Calculated properties

At the r2SCAN level, the (001) surface of Zr8ON2 (space group C2/m) (ending in half a plane of O over Zr4N) shows a direction-averaged surface stress (tensile positive) of 1.8 N/m.

According to r2SCAN, a (10-1)-oriented surface of Zr₂CoP (space group P2₁/m) (outermost layer 2 Zr, subsurface CoP) has a direction-averaged surface stress (tensile positive) of 1.8 N/m.

At the r2SCAN level, the (103) surface of ThAu2Ge2 (space group I4/mmm) (ending in Au over Ge) shows a direction-averaged surface stress (tensile positive) of 2.7 N/m.

At the r2SCAN level, a (001)-oriented surface of CuGa₂AsSe₂ (space group I-4m2) (outermost layer half a layer of Cu, subsurface Se) shows a direction-averaged surface stress (tensile positive) of 0.0 N/m.

At the r2SCAN+rVV10 level, a (11-20)-oriented surface of ordered CdTe₀.₂Se₀.₈ (space group P3m1) (outermost layer Cd₅TeSe₄, subsurface Cd₅TeSe₄) shows a direction-averaged surface stress (tensile positive) of 0.3 N/m.

At the r2SCAN level, a (201)-oriented surface of Zr₂Ni₂Sn (space group P4/mbm) (outermost layer Ni, subsurface Zr) shows a direction-averaged surface stress (tensile positive) of 2.1 N/m.

According to r2SCAN, a (100)-oriented surface of Ta₂Ge (space group Pnma) (outermost layer half a layer of Ge, subsurface Ta) has a direction-averaged surface stress (tensile positive) of 4.4 N/m.

At the r2SCAN level, a (100)-oriented surface of baddeleyite titania (outermost layer O, subsurface Ti) shows a direction-averaged surface stress (tensile positive) of 0.4 N/m.

According to r2SCAN, a (0001)-oriented surface of sulfoapatite Ba₁₀(PO₄)₆S (outermost layer Ba, subsurface 3 O) has a direction-averaged surface stress (tensile positive) of 0.3 N/m.

At the r2SCAN level, a (11-20)-oriented surface of ordered ZnTe₀.₂Se₀.₈ (space group R3m) (outermost layer Zn₅TeSe₄, subsurface Zn₅TeSe₄) shows a direction-averaged surface stress (tensile positive) of 0.3 N/m.

According to r2SCAN, the (001) surface of ScGa2 (space group Imma) (ending in 2 Ga over Sc) has a direction-averaged surface stress (tensile positive) of 1.0 N/m.